Q: What does r²SCAN give for the (112) surface of Fe6CoPt2 in I4/mmm?
A: The surface energy σ is 2.3 J m-2.

Task: estimate the r²SCAN result for monoclinic Ca₃TbAlTi₃O₁₂(12-2) surface in #7.
Answer: surface energy σ 1.4 J m-2

Task: estimate the r²SCAN result for tetragonal CaLa₂Te₄(213) surface in #122.
Answer: surface energy σ 0.5 J m-2

Task: estimate the r²SCAN result for cubic Fe₂CoPd(111) surface in #225.
Answer: surface energy σ 2.0 J m-2